## C<sub>8</sub>O<sub>4</sub>Se<sub>2</sub> (Pnnm, No. 58), at 0.5 GPa
r2SCAN+D3(BJ) results
maximum first-shell bond length around carbon: 1.497 angstrom
relative volume change: -3.337 %

## Pb<sub>2</sub>Cu<sub>2</sub>LaCa (P-3m1, No. 164)
r2SCAN meta-GGA results
average volume per atom: 24.6 Å^3/atom